[PET-MAD-S 1.6 (machine-learned potential)] Al3InSb2P2 in P3m1, +1% strain applied along the [1-100] axis: V/N = 26.3 Å3/atom
[vdW-DF2] Al2SnSe in I-42d: V/N = 30.5 Å3/atom
[HSE] SnCdAg2S2Se2 in Fmm2: V/N = 26.5 Å3/atom
[LDA] molybdenum tungsten oxide MoWO5 in I4mm: V/N = 17.3 Å3/atom